{"formula": "LaIrSi", "sg": "P213", "case": "at 1 GPa", "xc": "AM05", "density of states within about 0.4 eV of the Fermi energy [states/eV per atom]": 0.406}
{"formula": "trigonal CMo2N3Nb2", "sg": "P3m1", "case": "uniaxially strained by +2.4% along [0001]", "xc": "MACE-MPA-0 (machine-learned potential)", "mean atomic volume [Å^3/atom]": 11}